DFT results

## Ag3AlP2 [P63/mmc]
r²SCAN+rVV10 results
ΔHf: 0.11 eV per atom

## AlGa2Ho4Si2 [C2/m]
r²SCAN results
ΔHf: -0.77 eV per atom

## Mn2VLa [P2_1/c]
r²SCAN results
ΔHf: -0.08 eV per atom

## Hg2AuInTe4 [I-42m]
r²SCAN+rVV10 results
ΔHf: -0.20 eV per atom

## RhYB2O6 [C2/c]
r²SCAN results
ΔHf: -2.50 eV per atom

## TiLaSbS6 [P2_1/m]
r²SCAN+rVV10 results
ΔHf: -1.24 eV per atom

## Ba2Sb2Te5 [P2_1]
HSEsol results
ΔHf: -0.96 eV per atom

## AgInZrTe4 [Cm]
r²SCAN+rVV10 results
ΔHf: -0.57 eV per atom

## silicon ditelluride [Cmmm], without spin polarization
r²SCAN+rVV10 results
ΔHf: -0.04 eV per atom

## Ta3FeO6F6 [P2_1/c]
r²SCAN+U+rVV10 results
ΔHf: -3.12 eV per atom

## FeMnSbO6 [Pmn2_1]
r²SCAN+U results
ΔHf: -1.71 eV per atom

## Cr2O3H3Cl3 [Cm]
r²SCAN+U results
ΔHf: -1.49 eV per atom

## AuTaSbS5 [P-1]
r²SCAN+rVV10 results
ΔHf: -0.51 eV per atom

## BiLi5O [Pnma]
r²SCAN+rVV10 results
ΔHf: -1.19 eV per atom

## CoBaO2 [I-42d]
r²SCAN+U results
ΔHf: -2.01 eV per atom

## Zr2MgO5 [C2/m]
r²SCAN results
ΔHf: -3.41 eV per atom

## ZnGa2SnN4 [Pc]
r²SCAN results
ΔHf: -0.37 eV per atom

## Co2MgO3 [Cmcm]
r²SCAN+U results
ΔHf: -1.84 eV per atom

## ZnSiO2 [P1]
r²SCAN results
ΔHf: -2.24 eV per atom

## ZrSnS4 [C2/m]
r²SCAN+rVV10 results
ΔHf: -1.01 eV per atom

## Mg3SnP2Se2 [Pmc21]
r²SCAN+rVV10 results
ΔHf: -0.92 eV per atom

## IrCo2O4 [Imma]
r²SCAN+U results
ΔHf: -1.10 eV per atom

## YKGe [Pnma]
r²SCAN results
ΔHf: -0.48 eV per atom

## MgSrO [P4/nmm], without spin polarization
r²SCAN results
ΔHf: -1.83 eV per atom